compound	space group	system	theory	remark	result
YHg	Pm-3m	-2% biaxial strain in the (001) plane	r2SCAN meta-GGA	-	near-Fermi-level density of states (DOS, window half-width ≈ 0.2 eV) 0.763 states/eV per atom; avg. Fermi velocity vF 4.715 10⁵ m/s; E_strain 5.598 meV/atom; average in-plane stress (tensile positive) -1.547 GPa
AuAlI4	R-3m	at a pressure of 0.5 GPa	r²SCAN+D3(BJ)	-	near-Fermi-level density of states (DOS, window half-width ≈ 0.2 eV) 0.818 states/eV per atom
CdHgPF	P-6m2	-	revTPSS	-	near-Fermi-level density of states (DOS, window half-width ≈ 0.2 eV) 0.138 states/eV per atom
CuZn	R-3m	biaxially strained by +2.25% in the (0001) plane	DFT (PBEsol)	-	near-Fermi-level density of states (DOS, window half-width ≈ 0.2 eV) 0.281 states/eV per atom; average in-plane stress (tensile positive) 5.150 GPa
MoW2N3	I4/mmm	-	r2SCAN meta-GGA	-	near-Fermi-level density of states (DOS, window half-width ≈ 0.2 eV) 0.286 states/eV per atom
Cd2AsCl	P-6m2	-	DFT-LDA	-	near-Fermi-level density of states (DOS, window half-width ≈ 0.2 eV) 0.310 states/eV per atom; avg. Fermi velocity vF 4.429 10⁵ m/s
InTe2	P-3m1	biaxially strained by +1% in the (001) plane	DFT (PBE)	-	near-Fermi-level density of states (DOS, window half-width ≈ 0.2 eV) 0.578 states/eV per atom; E_strain 0.963 meV/atom; average in-plane stress (tensile positive) 0.578 GPa
ReSTe	P-3m1	-	DFT-LDA	-	near-Fermi-level density of states (DOS, window half-width ≈ 0.2 eV) 0.672 states/eV per atom
VPtSSe3	P3m1	-4.5% biaxial strain in the (0001) plane	DFT (PBE)	-	near-Fermi-level density of states (DOS, window half-width ≈ 0.2 eV) 0.433 states/eV per atom; spin polarisation near the Fermi level 42.00 %; maximum local spin moment 1.108 μB
Pt2Ge	P63/mmc	-	DFT (PBEsol)	-	near-Fermi-level density of states (DOS, window half-width ≈ 0.2 eV) 0.541 states/eV per atom
TeMoO6	Pmm2	at 6 GPa	DFT-LDA	doubtful	near-Fermi-level density of states (DOS, window half-width ≈ 0.2 eV) 0.123 states/eV per atom
AgNS2	Imm2	-	PBE+D3(BJ)	-	near-Fermi-level density of states (DOS, window half-width ≈ 0.2 eV) 0.429 states/eV per atom; avg. Fermi velocity vF 4.846 10⁵ m/s